First-principles data

formula & system & method & remark & net charge on Si from ground-state IAO population analysis [e] \\
\hline
Si(001) with an overlayer of SiO2 & Si atom (bonded to 2 O at 1.65 to 1.66 Å and 2 Si at 2.34 to 2.35 Å; 0.6 Å into the Si from the interface) in a stack & HSE06 & one small model of the interface & 1.08 \\